Computed values

| Formula | Space group | System | Theory | Result |
|---|---|---|---|---|
| NaLuPo₂ | R3̄m, rhombohedral | - | r2SCAN+rVV10 | calculated minimum direct energy gap 2.11 eV; calculated band-gap energy (incl. SOC) 0.50 eV |
| C₁₈H₁₂BrN₅O | P1̄, triclinic | - | r2SCAN+rVV10 shifted to the HSE06 gap | direct-transition absorption onset at α = 1 × 10⁴ cm⁻¹ 4.18 eV; calculated offset of the absorption onset above the band gap 0.06 eV; direct-transition absorption onset at α = 10 × 10⁴ cm⁻¹ 4.21 eV; α_dir(589 nm) 0.00 per μm; limiting efficiency of a 0.5-micrometre-thick solar cell based on the direct absorption spectrum 0.0 % |
| Cs₃Au₂Br₁₁ | P2₁/c, monoclinic | - | r2SCAN+rVV10 | electron density-of-states effective mass 2.0 mₑ; 300 K effective density of conduction-band states NC 7.2e+19 per cm³; energy of the next conduction band above the lowest one 0.00 eV; mh* 14 mₑ; effective hole mass for density of states calculations 14 mₑ; effective DOS Nv (T = 300 K) 1.3e+21 per cm³ |
| AcZrSbO₆ | P3̄1c, trigonal | - | r²SCAN | Sb 5s electron count per atom (filled states) 0.7; mean energy of the filled antimony 5s states measured from the valence band edge -6.96 eV; Sb 5p electron count per atom (filled states) 1.0; mean energy of the filled antimony 5p states measured from the valence band edge -3.98 eV; O 2p electron count per atom (filled states) 5.0; mean energy of the filled oxygen 2p states measured from the valence band edge -1.65 eV |
| Cs₃TlSb₂ | Ibam, orthorhombic | 121Sb Mössbauer parameters | r2SCAN+rVV10 | Sb isomer shift relative to InSb -0.04 mm/s; signed quadrupole coupling constant (QCC) of Sb 14.40 mm/s; electric field gradient (EFG) Vzz at antimony nuclei -32.8 ×10²¹ V/m²; Sb quadrupolar asymmetry parameter ηQ 0.22 |
| Y2TiInN | P4/mmm | - | r²SCAN | formation energy per atom -1.08 eV per atom |
| Zr3Zn4Se | I4/mcm | - | r²SCAN | DOS at EF 0.62 per eV per atom |
| ScTi₂ | P6̄2m, hexagonal | - | r²SCAN | plasma frequency ωp 1.86 eV; vF,rms 1.96 ×10⁵ m/s; electrical resistivity times electron MFP 30.8 ×10⁻¹⁶ Ω m²; plasma frequency along the direction where it is lowest 1.64 eV; maximum Drude plasma frequency 1.96 eV; resistivity scaling figure of merit ρλ for the best axis 29.7 ×10⁻¹⁶ Ω m² |
| RbNaSn₂As₂ | P3m1, trigonal | - | r2SCAN+rVV10 | minimum tin–arsenic bond distance d_min 2.71 angstrom; minimum sodium–arsenic bond distance d_min 3.03 angstrom; minimum rubidium–arsenic bond distance d_min 3.39 angstrom |
| Ti3Zn2Al2 | Immm | - | r²SCAN | plasma frequency ωp 2.57 eV; vF,rms 2.91 ×10⁵ m/s; electrical resistivity times electron MFP 23.8 ×10⁻¹⁶ Ω m²; plasma frequency along the direction where it is lowest 2.18 eV; maximum Drude plasma frequency 3.03 eV; resistivity scaling figure of merit ρλ for the best axis 18.2 ×10⁻¹⁶ Ω m² |
| Sr₂LaTaN₄ | Pmn2₁, orthorhombic | - | r2SCAN shifted to the HSE06 gap | direct-transition absorption onset at α = 1 × 10⁴ cm⁻¹ 3.16 eV; calculated offset of the absorption onset above the band gap 0.38 eV; direct-transition absorption onset at α = 10 × 10⁴ cm⁻¹ 3.55 eV; α_dir(589 nm) 0.00 per μm; limiting efficiency of a 0.5-micrometre-thick solar cell based on the direct absorption spectrum 3.0 % |
| Sr2Rh2Cu15 | R-3m | - | r²SCAN | V/N 14.2 Å3/atom |
| Pu₂O₂Cl₅ | Cmmm, orthorhombic | - | r2SCAN+U | formation energy per atom -2.26 eV per atom |
| ScNi₇ | P6̄m2, hexagonal | - | r²SCAN | free-carrier plasma energy without interband screening 3.77 eV; smallest principal Drude plasma energy ħω_p 3.37 eV; lowest-energy plasmon 10.71 eV; plasmonic quality factor −ε1/ε2 at 633 nm 0.56; total solar absorptance of an opaque surface 34 %; luminous transmittance of a 10 nm thick film 28 % |
| Hf₇Co₂Bi₂ | Imm2, orthorhombic | - | r²SCAN | magnetization M 0.00 μB per atom |
| Ca₂PuIr₂ | Immm, orthorhombic | - | r²SCAN | PDOS(EF) of calcium 3d orbitals per eV per atom of Ca 0.14; PDOS(EF) of plutonium 6d orbitals per eV per atom of Pu 0.33; PDOS(EF) of plutonium 5f orbitals per eV per atom of Pu 0.79; PDOS(EF) of iridium 5d orbitals per eV per atom of Ir 0.33 |
| Ti₈Rh₇Al₁₅ | Imm2, orthorhombic | - | r²SCAN | plasma frequency ωp 1.41 eV; vF,rms 1.40 ×10⁵ m/s; electrical resistivity times electron MFP 38.4 ×10⁻¹⁶ Ω m²; plasma frequency along the direction where it is lowest 1.34 eV; maximum Drude plasma frequency 1.52 eV; resistivity scaling figure of merit ρλ for the best axis 33.2 ×10⁻¹⁶ Ω m² |
| ScMn11B | P1 | - | r²SCAN | PDOS(EF) of scandium 3d orbitals per eV per atom of Sc 0.74; PDOS(EF) of manganese 3d orbitals per eV per atom of Mn 0.45; PDOS(EF) of boron 2p orbitals per eV per atom of B 0.21 |
| Sc₃Ir₂Cu | P4/mmm, tetragonal | - | r²SCAN | electric field gradient (EFG) Vzz at copper nuclei 0.75 ×10²¹ V/m²; Cu quadrupolar asymmetry parameter ηQ 0.00; absolute value of the nuclear quadrupole coupling constant of copper 4.01 MHz; maximum copper nuclear quadrupole resonance (NQR) frequency 2.01 MHz |
| Sr₃Ge₃Si | C2/m, monoclinic | - | r²SCAN | worst-axis resistivity scaling figure of merit ρ0 × λ 116 ×10⁻¹⁶ Ω m² |
| VRh₆Ga | P4/mmm, tetragonal | - | r²SCAN | optical dielectric constant (real part, 633 nm) -19; imaginary part of the relative permittivity at 633 nm 57 |
| KBiSn₂Br₈ | P2/m, monoclinic | - | r2SCAN shifted to the HSE06 gap + SOC | calculated offset of the absorption onset above the band gap 0.29 eV; direct-transition absorption onset at α = 10 × 10⁴ cm⁻¹ 2.16 eV; α_dir(589 nm) 7.0 per μm; limiting efficiency of a 0.5-micrometre-thick solar cell based on the direct absorption spectrum 19.4 % |
| AgAl | P2₁/m, monoclinic | - | r²SCAN | CIELAB lightness 85; color coordinate a* -1; b* value -4; chroma C* 4 |
| VF4 | Pnnm | - | r2SCAN+U+rVV10 shifted to the HSE06 gap | na(589 nm) 1.63; b-axis refractive index at 589 nm 1.74; RI at 589 nm (along c) 1.55 |